scheelite-type BaMoO4 (I4_1/a, #88) / r2SCAN+U / calculated direct gap E_g^dir 4.53 eV; vs observed: optical gap 4.47 eV (scheelite, powder, ball-milled 30 min at 850 rpm, crystallite size 27 nm, UV-Vis absorption)
Sr3GeS4 (Pmn2_1, #31) / r2SCAN+rVV10 / volumetric mass density 3.66 g/cc / decomposition energy ΔE_d (compound minus competing phases) 56 meV per atom / cohesive energy per atom 4.67 eV atom⁻¹